First-principles data

Crystal, Symmetry, Functional, Mean atomic volume [Å³ per atom]
Cd2Zn3Ga3, "R32, no. 155", r2SCAN+D3(BJ), 17.4